First-principles data

Calculations on a neutral Se-on-B antisite in Y5BSe4 (I4/m) (40-atom cell) with r2SCAN yield a density of states within about 0.4 eV of the Fermi energy of 0.357 states/eV per atom.
With PBEsol, we obtain for a neutral missing arsenic atom in CrCo5As (#123) (periodic cell with 28 atoms) (remark: doubtful) a density of states within about 0.4 eV of the Fermi energy of 1.209 states/eV per atom, an electron spin polarization in an energy window around E_F of -40.94 %, a total magnetic moment per cell of 9.963 μ_B and a maximum local spin moment of 0.989 μ_B.
Calculations on Pd2Pt2Ni4SiGe3 (#6) with r2SCAN yield a density of states within about 0.4 eV of the Fermi energy of 0.218 states/eV per atom and an E_mix (ref. PdPtNi2Ge2 and PdPtNi2Si2, both P21/m) of -2.512 meV/atom.
With r2SCAN+rVV10, we obtain for TaS2 (tantalum disulfide) (#166) a density of states within about 0.4 eV of the Fermi energy of 0.457 states/eV per atom.
Calculations on Ta7Mo (#166) with PBEsol yield a density of states within about 0.4 eV of the Fermi energy of 1.117 states/eV per atom.
Calculations on Nb4GaTe6Se2 (#44) with MGGAC yield a density of states within about 0.4 eV of the Fermi energy of 0.396 states/eV per atom.
With PBEsol, we obtain for Al substituting for Si in Mn2FeSi (I4/mmm) (1 in 8) (remark: doubtful) a density of states within about 0.4 eV of the Fermi energy of 0.952 states/eV per atom, an electron spin polarization in an energy window around E_F of 73.78 %, a total magnetic moment per cell of 15.08 μ_B and a maximum local spin moment of 2.361 μ_B.
With PBEsol, we obtain for Cd substituting for In (12-fold site) in CoIn4 (R-3m) (1 in 28) a density of states within about 0.4 eV of the Fermi energy of 0.460 states/eV per atom.